Calculated properties

compound; space group; theory; result
Ru₂TiSi (ruthenium titanium silicide); Fm3̄m, No. 225; DFT (r2SCAN); "mean phonon frequency (Ru) 205 cm-1; mean phonon frequency (Ti) 278 cm-1; mean phonon frequency (Si) 299 cm-1"
Ba₂Y₂O₅ (barium yttrium oxide); C2/m, No. 12; DFT (r2SCAN); "mean phonon frequency (Ba) 111 cm-1; mean phonon frequency (Y) 190 cm-1; mean phonon frequency (O) 336 cm-1"
Mg₃CdO₄ (magnesium cadmium oxide); Pmn2₁, No. 31; DFT (r2SCAN); "mean phonon frequency (Mg) 356 cm-1; mean phonon frequency (Cd) 127 cm-1; mean phonon frequency (O) 437 cm-1"
tetradymite (Bi₂Te₂S); R3̄m, No. 166; r2SCAN+rVV10; "mean phonon frequency (Bi) 73 cm-1; mean phonon frequency (Te) 98 cm-1; mean phonon frequency (S) 164 cm-1"
CuUO₄ (copper uranium oxide); P2₁/c, No. 14; DFT (r2SCAN); "mean phonon frequency (Cu) 203 cm-1; mean phonon frequency (U) 156 cm-1; mean phonon frequency (O) 385 cm-1"
Ag3Sn2Ge3P6; I-43m; DFT (r2SCAN); "mean phonon frequency (Ag) 84 cm-1; mean phonon frequency (Sn) 113 cm-1; mean phonon frequency (Ge) 193 cm-1; mean phonon frequency (P) 290 cm-1"
ZnSeO4; Cmcm; DFT (r2SCAN); "mean phonon frequency (Zn) 159 cm-1; mean phonon frequency (Se) 341 cm-1; mean phonon frequency (O) 458 cm-1"
scheelite-type EuMoO₄; -; DFT (r2SCAN); "mean phonon frequency 333 cm-1; Debye temperature of the mean phonon frequency 639 K; widest phonon gap 279 cm-1; zero point energy 61.9 meV/atom; isochoric specific heat at 298 K 0.376 J/(g K)"
Co₇O₂(AsO₆)(AsO₄); Imma, No. 74; r2SCAN+U; "mean phonon frequency (Co) 208 cm-1; mean phonon frequency (As) 318 cm-1; mean phonon frequency (O) 459 cm-1"
α-NiMoO4; C2/m; r2SCAN+U; "mean phonon frequency (Ni) 226 cm-1; mean phonon frequency (Mo) 291 cm-1; mean phonon frequency (O) 457 cm-1"
MnSn₂O₆ (manganese tin oxide); P4₂/mnm, No. 136; r2SCAN+U; "mean phonon frequency (Mn) 337 cm-1; mean phonon frequency (Sn) 212 cm-1; mean phonon frequency (O) 474 cm-1"
CaP3; P-1; DFT (r2SCAN); "mean phonon frequency 253 cm-1; Debye temperature of the mean phonon frequency 485 K; widest phonon gap 54 cm-1; zero point energy 47.0 meV/atom; isochoric specific heat at 298 K 0.651 J/(g K)"